First-principles data

| Crystal | System | Theory | Remark | Result |
|---|---|---|---|---|
| adsorbed NO on Al/Cu-terminated η2-CuAl(001), axes b < c < a | 1.23 nm² surface supercell | rev-vdW-DF2 | not checked against measurements; the surface itself rearranges | mean adsorption energy per adsorbate at 4.1 per nm² (negative values mean binding) -2.66 eV |
| adlayer of vtms on Al/Cu-terminated θ-CuAl2(101) | 1.41 nm² cell, vtms: vinyltrimethylsilane, SiC5H12 | optB88-vdW//rev-vdW-DF2 | not checked against measurements; a forced packing, past saturation | mean adsorption energy per adsorbate at 3.6 per nm² (negative values mean binding) -0.57 eV |
| NO adlayer on the Al/Ru-terminated RuAl(110) surface | 1.01 nm² surface supercell | optB88-vdW//rev-vdW-DF2 | not checked against measurements; at best metastable in rev-vdW-DF2 | mean adsorption energy per adsorbate at 9.9 per nm² (negative values mean binding) -2.43 eV; mean adsorption energy per adsorbate at 15.8 per nm² (negative values mean binding) -1.66 eV |
| adsorbed MoO₂ on the (321) surface of molybdenum | 1.11 nm² surface supercell | r2SCAN+rVV10//rev-vdW-DF2 | not checked against measurements; lies above a mixture of thinner and denser layers in rev-vdW-DF2 | mean adsorption energy per adsorbate at 6.3 per nm² (negative values mean binding) -7.36 eV |
| an adlayer of CH3 on Ir(100) | 1.19 nm² cell | r2SCAN+rVV10//rev-vdW-DF2 | at best metastable in rev-vdW-DF2; a forced packing, past saturation; lies above a mixture of thinner and denser layers in rev-vdW-DF2 | mean adsorption energy per adsorbate at 12.6 per nm² (negative values mean binding) -1.42 eV |
| adsorbed AlCl on the (100) surface of rhodium | 1.16 nm² surface supercell | rev-vdW-DF2 | not checked against measurements; lies above a mixture of thinner and denser layers in rev-vdW-DF2 | mean adsorption energy per adsorbate at 3.4 per nm² (negative values mean binding) -3.86 eV; mean adsorption energy per adsorbate at 5.2 per nm² (negative values mean binding) -3.89 eV; mean adsorption energy per adsorbate at 12.0 per nm² (negative values mean binding) -3.21 eV |
| CH₃ adlayer on Al-terminated Ni₂Al₃(101̄1) | 1.21 nm² surface supercell | rev-vdW-DF2 | not checked against measurements | mean adsorption energy per adsorbate at 10.8 per nm² (negative values mean binding) -1.93 eV |